[r²SCAN+rVV10 shifted to the HSE06 gap] Ba3Ga2Sb4 in C2/c: long-wavelength refractive index = 3.40, high-frequency dielectric constant ε_∞ = 11.5, index of refraction n for 589 nm light = 4.25, optical birefringence (λ → ∞) = 0.251, birefringence Δn at 589 nm = 0.562, direct-transition absorption onset at α = 1 × 10⁴ cm⁻¹ = 1.32 eV
[r²SCAN+rVV10 shifted to the HSE06 gap] C20H31N8O11V3Zn2 in P1: long-wavelength refractive index = 1.78, high-frequency dielectric constant ε_∞ = 3.15, index of refraction n for 589 nm light = 1.81, optical birefringence (λ → ∞) = 0.122, birefringence Δn at 589 nm = 0.131, Abbe number (ν_d) = 27
[r²SCAN+rVV10 shifted to the HSE06 gap] Fr2S3 in Cmc21: long-wavelength refractive index = 2.00, high-frequency dielectric constant ε_∞ = 4.01, index of refraction n for 589 nm light = 2.09, optical birefringence (λ → ∞) = 0.242, birefringence Δn at 589 nm = 0.284, direct-transition absorption onset at α = 1 × 10⁴ cm⁻¹ = 2.59 eV
[r²SCAN+rVV10 shifted to the HSE06 gap] technetium hexafluoride in Pnma: long-wavelength refractive index = 1.90, high-frequency dielectric constant ε_∞ = 3.62, index of refraction n for 589 nm light = 1.73, optical birefringence (λ → ∞) = 0.103, birefringence Δn at 589 nm = 0.244, direct-transition absorption onset at α = 1 × 10⁴ cm⁻¹ = 1.83 eV